Calculated properties

According to r2SCAN on HSE06 geometries, N on O's site in θ-Al2O3 (C2/m) (charge 0, spin 1/2, on the O site with 3 Al at a mean 1.79 Å, about Cs symmetry, nucleus: O with 3 Al at 1.75 to 1.88 Å, 2.76 Å from the atom with the most spin, mean of 2 alike) (remark: in a test radical the isotropic part was over 25% off the all-electron value) has a ¹⁷O Fermi contact term of -2.03 MHz and an axial component of the ¹⁷O hyperfine tensor, (A∥ − A$_{iso}$)/2 of -2.65 MHz.
According to DD-PBE0 on HSE06 geometries, a nearest-neighbor Si$_{Hf}$–C$_{O}$ pair in monoclinic HfO$_2$ (P2$_1$/c, no. 14) (charge +3, spin 1/2, on the O site with 3 Hf at a mean 2.08 Å, about C1 symmetry, nucleus: O with 1 C at 1.38 Å and 2 Hf at 2.12 to 2.19 Å, 1.38 Å from the atom with the most spin) has a ¹⁷O Fermi contact term of -14.6 MHz, an axial component of the ¹⁷O hyperfine tensor, (A∥ − A$_{iso}$)/2 of -13.7 MHz, a ¹⁷O quadrupole coupling constant of -7.62 MHz and a N↑ − N↓ in the atom's Voronoi cell of 0.082 electrons.
According to DD-PBE0 on HSE06 geometries, a nearest-neighbor Sn$_{Si}$–C$_{O}$ pair in alpha-quartz SiO$_2$ (charge -1, spin 1/2, about C1 symmetry, nucleus: O with 2 Si at 1.60 to 1.61 Å, 2.86 Å from the atom with the most spin) has a ¹⁷O Fermi contact term of -6.78 MHz, an axial component of the ¹⁷O hyperfine tensor, (A∥ − A$_{iso}$)/2 of -1.59 MHz, a ¹⁷O quadrupole coupling constant of -5.88 MHz and a N↑ − N↓ in the atom's Voronoi cell of 0.012 electrons.
According to PBEsol on HSE06 geometries, N$_{O}$ in monoclinic ZrO$_2$ (charge +2, spin 1/2, on the O site with 3 Zr at a mean 2.09 Å, about C1 symmetry, nucleus: O with 3 Zr at 2.06 to 2.13 Å, 2.72 Å from the atom with the most spin) has a ¹⁷O Fermi contact term of -7.66 MHz, an axial component of the ¹⁷O hyperfine tensor, (A∥ − A$_{iso}$)/2 of -5.79 MHz, a ¹⁷O quadrupole coupling constant of -0.75 MHz and a N↑ − N↓ in the atom's Voronoi cell of 0.036 electrons.
At the r2SCAN on HSE06 geometries level, a nearest-neighbor Va$_{Zn}$–Si$_{Ga}$ pair in InGaZnO$_4$ (P2/m, no. 10) (Ga and Zn ordered in rows, charge 0, spin 1/2, about C1 symmetry, nucleus: O with 1 Ga at 1.89 Å and 1 Zn at 1.99 Å, with the most spin) (remark: this charge is never the stable one; in a test radical the isotropic part was over 25% off the all-electron value) shows a ¹⁷O Fermi contact term of -92.7 MHz and an axial component of the ¹⁷O hyperfine tensor, (A∥ − A$_{iso}$)/2 of -115 MHz.
At the hybrid DFT (HSE06) level, Ti$_{Hf}$ in HfZrO$_4$ (Pc, no. 7) (polar orthorhombic phase, Hf and Zr in alternate (001) planes, charge +1, spin 1/2, about C1 symmetry, nucleus: O with 2 Hf at 2.06 to 2.12 Å and 1 Zr at 2.18 Å, 2.72 Å from the atom with the most spin) (remark: a lower, rearranged state exists) shows a ¹⁷O Fermi contact term of -6.15 MHz, an axial component of the ¹⁷O hyperfine tensor, (A∥ − A$_{iso}$)/2 of -6.42 MHz, a ¹⁷O quadrupole coupling constant of 0.99 MHz, an EFG asymmetry (V$_{xx}$ − V$_{yy}$)/V$_{zz}$ of 0.60, a N↑ − N↓ in the atom's Voronoi cell of 0.036 electrons and a l = 0 projected spin population in the atom's PAW sphere of 0.001 electrons.
According to r2SCAN on HSE06 geometries, N$_{i}$ in β-Ga$_2$O$_3$ (C2/m, no. 12) (charge +2, spin 1/2, about C1 symmetry, nucleus: O with 1 N at 1.35 Å and 2 Ga at 2.00 to 2.21 Å, 1.35 Å from the atom with the most spin) (remark: in a test radical the isotropic part was over 25% off the all-electron value) has a ¹⁷O Fermi contact term of -28.7 MHz and an axial component of the ¹⁷O hyperfine tensor, (A∥ − A$_{iso}$)/2 of -26.1 MHz.